Compound & Space group & Case & Functional & Remark & Result \\
\hline
KNi2Se2 & I4/mmm & - & GGA-PBEsol & - & c-axis resistivity scaling figure of merit (ρ$_{0λ}$) 28.76 10⁻¹⁶ Ω m² \\
LaAg$_3$Zn$_2$ & No. 191 & with the lattice vectors of LaPt$_3$Zn$_2$ & GGA-PBEsol & - & c-axis resistivity scaling figure of merit (ρ$_{0λ}$) 7.479 10⁻¹⁶ Ω m² \\
Zn$_2$YSnN & No. 123 & with the lattice vectors of Mg$_2$YSnN & r²SCAN & - & c-axis resistivity scaling figure of merit (ρ$_{0λ}$) 73.90 10⁻¹⁶ Ω m² \\
BaMgCu$_2$Si$_2$ & No. 164 & - & GGA-PBEsol & doubtful: two programs disagree under PBEsol & c-axis resistivity scaling figure of merit (ρ$_{0λ}$) 17.14 10⁻¹⁶ Ω m² \\
WPtAu & No. 107 & - & r²SCAN & - & c-axis resistivity scaling figure of merit (ρ$_{0λ}$) 13.53 10⁻¹⁶ Ω m² \\
Sr$_2$Ir$_3$Rh & No. 166 & - & r²SCAN & - & c-axis resistivity scaling figure of merit (ρ$_{0λ}$) 18.41 10⁻¹⁶ Ω m² \\
SrCu2Cd & R-3m & - & GGA-PBEsol & doubtful & c-axis resistivity scaling figure of merit (ρ$_{0λ}$) 23.20 10⁻¹⁶ Ω m² \\
BaCaCu$_2$Ga$_2$ & No. 164 & - & GGA-PBEsol & - & c-axis resistivity scaling figure of merit (ρ$_{0λ}$) 54.17 10⁻¹⁶ Ω m² \\
Ti$_2$N & No. 164 & with the lattice vectors of Hf$_2$N & BEEF-vdW & doubtful: a control may not isolate what it is meant to, or may not be quite as described & c-axis resistivity scaling figure of merit (ρ$_{0λ}$) 11.68 10⁻¹⁶ Ω m² \\
HfTaV2Ge2 & P4mm & - & r²SCAN & - & c-axis resistivity scaling figure of merit (ρ$_{0λ}$) 37.94 10⁻¹⁶ Ω m² \\
Sr2Si3Al & P-6m2 & - & GGA-PBEsol & - & c-axis resistivity scaling figure of merit (ρ$_{0λ}$) 37.46 10⁻¹⁶ Ω m²; ν$_{VRH}$ 0.234; longitudinal wave velocity of the polycrystalline aggregate 5.436 km s⁻¹; S-wave velocity of the polycrystalline material 3.204 km s⁻¹; θ$_D$ from elastic constants 371.2 K \\
BaPtZnGa$_2$ & No. 119 & - & GGA-PBEsol & - & c-axis resistivity scaling figure of merit (ρ$_{0λ}$) 22.09 10⁻¹⁶ Ω m² \\